formula; symmetry; system; theory; remark; result
monoclinic HfO2; P21/c; As on Hf's site, in its lowest form at each charge; r2SCAN; not checked against measurements; "lowest of the three principal elastic dipole components, charge -1, Fermi level pinned to the VBM (positive = lattice dilation) 3.7 eV; elastic dipole tensor, middle principal component, q = -1, EF at VBM, positive if the defect expands the lattice 7.7 eV; maximum eigenvalue of the elastic dipole tensor Pij for q = -1 and EF = E_VBM (positive = expansive) 12.1 eV"
c-boron nitride; -; native N interstitial (N(i)), most stable geometry for each charge state; r2SCAN; not checked against measurements; "lowest of the three principal elastic dipole components, charge -1, Fermi level pinned to the VBM (positive = lattice dilation) 18.0 eV; elastic dipole tensor, middle principal component, q = -1, EF at VBM, positive if the defect expands the lattice 18.0 eV; maximum eigenvalue of the elastic dipole tensor Pij for q = -1 and EF = E_VBM (positive = expansive) 49.9 eV"
monoclinic HZO; Pc; Cr-on-Hf substitution (CrHf), ordered alloy, ground-state structure in each charge state; HSE06; "the supercell may bias an open shell's anisotropy; not checked against measurements"; "lowest of the three principal elastic dipole components, charge -1, Fermi level pinned to the VBM (positive = lattice dilation) -4.3 eV; elastic dipole tensor, middle principal component, q = -1, EF at VBM, positive if the defect expands the lattice -3.0 eV; maximum eigenvalue of the elastic dipole tensor Pij for q = -1 and EF = E_VBM (positive = expansive) 3.6 eV"
monoclinic gallium oxide; -; Zn-on-Ga substitution (ZnGa), most stable geometry for each charge state; r2SCAN; "the supercell may bias an open shell's anisotropy; not checked against measurements"; "lowest of the three principal elastic dipole components, charge +1, Fermi level pinned to the VBM (positive = lattice dilation) -0.1 eV; elastic dipole tensor, middle principal component, q = +1, EF at VBM, positive if the defect expands the lattice 5.1 eV; maximum eigenvalue of the elastic dipole tensor Pij for q = +1 and EF = E_VBM (positive = expansive) 8.3 eV"
rutile SnO2; P42/mnm; Ru on Sn's site, in its lowest form at each charge; r2SCAN; "the supercell may bias an open shell's anisotropy; not checked against measurements"; "lowest of the three principal elastic dipole components, charge +1, Fermi level pinned to the VBM (positive = lattice dilation) -8.7 eV; elastic dipole tensor, middle principal component, q = +1, EF at VBM, positive if the defect expands the lattice -7.2 eV; maximum eigenvalue of the elastic dipole tensor Pij for q = +1 and EF = E_VBM (positive = expansive) -3.7 eV"
rhodium; -; Cu-vacancy complex (VRh–CuRh), most stable configuration on the diffusion path; RPBE; "a rival form or path lies close; the same calculation in PBEsol missed its lab check"; "lowest eigenvalue of the elastic dipole tensor (positive for lattice expansion) -9.2 eV; median of the three elastic dipole tensor eigenvalues (positive when the crystal tends to expand) -8.7 eV; largest principal value of the elastic dipole tensor (positive for lattice expansion) -8.2 eV"
monoclinic IGZO; P2/m; native O interstitial (O(i)), ordered cation arrangement, most stable geometry at each charge q; DD-r2SCAN; not checked against measurements; "lowest principal elastic dipole moment at charge 0 (positive sign: defect expands the lattice) 7.2 eV; intermediate eigenvalue of the elastic dipole tensor in charge state 0 (positive for lattice expansion) 8.1 eV; P1 in the 0 charge state (elastic dipole principal values ordered P1 ≥ P2 ≥ P3, positive for dilatation of the crystal) 18.3 eV"
3C-silicon carbide; -; Ar at an interstitial site (Ar(i)), most stable configuration on the diffusion path; r2SCAN; not checked against measurements; "lowest principal elastic dipole moment at charge 0 (positive sign: defect expands the lattice) 11.3 eV; intermediate eigenvalue of the elastic dipole tensor in charge state 0 (positive for lattice expansion) 13.4 eV; P1 in the 0 charge state (elastic dipole principal values ordered P1 ≥ P2 ≥ P3, positive for dilatation of the crystal) 57.7 eV"
magnesium oxide; -; oxygen–magnesium divacancy (VO–VMg), most stable geometry for each charge state; DD-r2SCAN; not checked against measurements; "lowest of the three principal elastic dipole components, charge -2, Fermi level pinned to the VBM (positive = lattice dilation) 5.9 eV; elastic dipole tensor, middle principal component, q = -2, EF at VBM, positive if the defect expands the lattice 7.5 eV; maximum eigenvalue of the elastic dipole tensor Pij for q = -2 and EF = E_VBM (positive = expansive) 7.5 eV"
C-type scandium oxide; -; O vacancy (VO), most stable geometry for each charge state; HSE06; "the supercell may bias an open shell's anisotropy; not checked against measurements"; "lowest of the three principal elastic dipole components, charge +1, Fermi level pinned to the VBM (positive = lattice dilation) -0.6 eV; elastic dipole tensor, middle principal component, q = +1, EF at VBM, positive if the defect expands the lattice 0.7 eV; maximum eigenvalue of the elastic dipole tensor Pij for q = +1 and EF = E_VBM (positive = expansive) 2.1 eV"
alpha-alumina; -; O-C pair (O(i)–C(Al)), most stable geometry for each charge state; r2SCAN; not checked against measurements; "lowest of the three principal elastic dipole components, charge -3, Fermi level pinned to the VBM (positive = lattice dilation) 22.0 eV; elastic dipole tensor, middle principal component, q = -3, EF at VBM, positive if the defect expands the lattice 39.0 eV; maximum eigenvalue of the elastic dipole tensor Pij for q = -3 and EF = E_VBM (positive = expansive) 49.8 eV"
beta-silicon nitride; -; N vacancy (VN), most stable geometry for each charge state; HSE06; "the supercell may bias an open shell's anisotropy; not checked against measurements"; "lowest principal elastic dipole moment at charge 0 (positive sign: defect expands the lattice) -11.1 eV; intermediate eigenvalue of the elastic dipole tensor in charge state 0 (positive for lattice expansion) -3.6 eV; P1 in the 0 charge state (elastic dipole principal values ordered P1 ≥ P2 ≥ P3, positive for dilatation of the crystal) 4.4 eV"